First-principles data

According to HSE06 on r²SCAN geometries, an O atom (bonded to 2 Ga and 1 Zn at 1.89 to 1.94 Å) in a-GaZnO (Ga:Zn = 5:1) (no defects, quench #6) (remark: such values missed their lab check; a learned potential made the glass) has a ¹⁷O quadrupole coupling constant (C_Q) of 5.10 MHz.
According to HSE06 on r²SCAN geometries, an O atom (bonded to 2 In and 3 Zn; 3.40 Å from the defect) at an O vacancy (charge 0; the missing O was bonded to 1 In and 3 Zn; nearest metals Zn at 1.6 Å, Zn at 1.8 Å, Zn at 1.8 Å, In at 2.6 Å and Zn at 3.1 Å) in a-InZnO (In:Zn = 1:3) (remark: such values missed their lab check; a learned potential made the glass) has a ¹⁷O quadrupole coupling constant (C_Q) of -1.82 MHz.
At the HSE06 on r²SCAN geometries level, an O atom (bonded to 1 In and 3 Zn; 3.66 Å from the defect) at an O vacancy (charge +2; the missing O was bonded to 3 In and 1 Zn; nearest metals In at 2.1 Å, In at 2.4 Å, In at 2.7 Å, Zn at 2.8 Å and Zn at 3.4 Å) in amorphous multicomponent oxide with In, Ga and Zn cations in a mole ratio of 2:1:3 (remark: such values missed their lab check; a learned potential made the glass; includes a lasting rearrangement of the glass; the sign means little, as η is near 1) shows a ¹⁷O quadrupole coupling constant (C_Q) of 2.54 MHz.
According to r²SCAN, an O atom (bonded to 2 In and 2 Zn; 3.57 Å from the defect) at interstitial H (charge -1; as a hydroxyl; nearest metals Ga at 2.4 Å, Zn at 2.5 Å, In at 2.6 Å, In at 2.8 Å and In at 2.9 Å) in amorphous multicomponent oxide with In, Ga and Zn cations in a mole ratio of 3:1:1 (remark: such values missed their lab check; a learned potential made the glass; it may ionize in a larger cell; metals trap two of the electrons, and in HSE06 such forms are almost never as stable as charge +1; includes a lasting rearrangement of the glass) has a ¹⁷O quadrupole coupling constant (C_Q) of -1.83 MHz and an asymmetry parameter of the nuclear quadrupole interaction of 0.23.
At the HSE06 on r²SCAN geometries level, an O atom (bonded to 3 Ga at 1.81 to 1.91 Å) in amorphous multicomponent oxide with In, Ga and Zn cations in a mole ratio of 1:4:1 (no defects, quench #8) (remark: such values missed their lab check; a learned potential made the glass) shows a ¹⁷O quadrupole coupling constant (C_Q) of 5.36 MHz.
At the r²SCAN level, an O atom (bonded to 1 In and 3 Zn; 2.69 Å from the defect) at an O vacancy with one H 2.3 Å away (charge -1; as H on metal; the missing O was bonded to 2 In and 2 Zn; the metals nearest to the vacant site are Zn at 1.6 Å, In at 1.8 Å, Zn at 1.9 Å, In at 2.3 Å and Ga at 3.4 Å) in a-InGaZnO4 obtained at a quenching rate of 270 K ps⁻¹ (remark: such values missed their lab check; a learned potential made the glass; it may ionize in a larger cell; metals trap two of the electrons, and in HSE06 such forms are almost never as stable as charge +1) shows a ¹⁷O quadrupole coupling constant (C_Q) of 2.08 MHz and an asymmetry parameter of the nuclear quadrupole interaction of 0.21.
According to r²SCAN, an O atom (bonded to 2 Ga and 1 Zn at 1.83 to 2.03 Å) in a-GaZnO (Ga:Zn = 1:1) (no defects, quench #5) (remark: such values missed their lab check; a learned potential made the glass) has a ¹⁷O quadrupole coupling constant (C_Q) of -2.99 MHz and an asymmetry parameter of the nuclear quadrupole interaction of 0.31.
According to HSE06 on r²SCAN geometries, an O atom (bonded to 2 Ga and 2 Zn; 3.64 Å from the defect) at an O vacancy (charge 0; the missing O was bonded to 2 Ga and 1 Zn; nearest metals Zn at 1.6 Å, Ga at 1.7 Å, Ga at 2.4 Å, Ga at 3.1 Å and Ga at 3.2 Å) in amorphous Ga-Zn oxide (Ga:Zn = 2:1) (remark: such values missed their lab check; a learned potential made the glass) has a ¹⁷O quadrupole coupling constant (C_Q) of 1.84 MHz.
At the r²SCAN level, an O atom (bonded to 1 In and 3 Zn; 3.73 Å from the defect) at interstitial H (charge -1; as a hydroxyl; nearest metals In at 2.6 Å, Zn at 2.6 Å, In at 2.6 Å, In at 2.9 Å and Zn at 2.9 Å) in a-InZnO (In:Zn = 1:1) (remark: such values missed their lab check; a learned potential made the glass; metals trap two of the electrons, and in HSE06 such forms are almost never as stable as charge +1; includes a lasting rearrangement of the glass) shows a ¹⁷O quadrupole coupling constant (C_Q) of 3.61 MHz and an asymmetry parameter of the nuclear quadrupole interaction of 0.40.
At the LAK on r²SCAN geometries level, an O atom (bonded to 1 In and 2 Zn; 3.78 Å from the defect) at interstitial H (charge +1; as a hydroxyl; nearest metals Zn at 2.3 Å, In at 2.6 Å, In at 2.7 Å, In at 2.7 Å and In at 2.8 Å) in a-InZnO (In:Zn = 2:1) (remark: such values missed their lab check; a learned potential made the glass; the structure isn't a minimum in HSE06) shows a ¹⁷O quadrupole coupling constant (C_Q) of 4.23 MHz.
At the LAK on r²SCAN geometries level, an O atom (bonded to 1 Ga and 3 Zn; 2.77 Å from the defect) at interstitial H (charge +1; as a hydroxyl; nearest metals Zn at 2.3 Å, Zn at 2.3 Å, Zn at 2.4 Å, Zn at 2.6 Å and Zn at 2.9 Å) in a-GaZnO (Ga:Zn = 1:5) (remark: such values missed their lab check; a learned potential made the glass) shows a ¹⁷O quadrupole coupling constant (C_Q) of -3.02 MHz.
According to r²SCAN, an O atom (bonded to 3 In; 3.37 Å from the defect) at an O vacancy (charge +2; the missing O was bonded to 3 In; nearest metals In at 2.3 Å, In at 2.5 Å, In at 2.8 Å, In at 3.2 Å and In at 3.2 Å) in a-InZnO (In:Zn = 5:1) (remark: such values missed their lab check; a learned potential made the glass) has a ¹⁷O quadrupole coupling constant (C_Q) of 4.82 MHz and an asymmetry parameter of the nuclear quadrupole interaction of 0.65.
According to r²SCAN, an O atom (bonded to 4 In at 2.16 to 2.23 Å) in a-InGaO (In:Ga = 2:1) (no defects, quench #8) (remark: such values missed their lab check; a learned potential made the glass) has a ¹⁷O quadrupole coupling constant (C_Q) of -3.70 MHz and an asymmetry parameter of the nuclear quadrupole interaction of 0.75.
According to r²SCAN, an O atom (bonded to 4 Zn at 1.90 to 2.01 Å) in a-GaZnO (Ga:Zn = 1:2) (no defects, quench #5) (remark: such values missed their lab check; a learned potential made the glass) has a ¹⁷O quadrupole coupling constant (C_Q) of -1.29 MHz and an asymmetry parameter of the nuclear quadrupole interaction of 0.39.
According to r²SCAN, an O atom (bonded to 1 In and 2 Ga at 1.82 to 2.22 Å) in a-InGaO (In:Ga = 1:2) (no defects, quench #6) (remark: such values missed their lab check; a learned potential made the glass) has a ¹⁷O quadrupole coupling constant (C_Q) of 4.98 MHz and an asymmetry parameter of the nuclear quadrupole interaction of 0.74.
According to HSE06 on r²SCAN geometries, an O atom (bonded to 2 In and 1 Ga; 2.06 Å from the defect) at an O vacancy with one H 2.0 Å away (charge -1; as H on metal; the missing O was bonded to 3 In and 1 Ga; the metals nearest to the vacant site are Ga at 1.8 Å, In at 1.8 Å, In at 2.2 Å, In at 2.4 Å and Ga at 3.8 Å) in amorphous multicomponent oxide with In, Ga and Zn cations in a mole ratio of 3:2:1 (remark: such values missed their lab check; a learned potential made the glass; it may ionize in a larger cell; metals trap two of the electrons, and in HSE06 such forms are almost never as stable as charge +1) has a ¹⁷O quadrupole coupling constant (C_Q) of 6.62 MHz.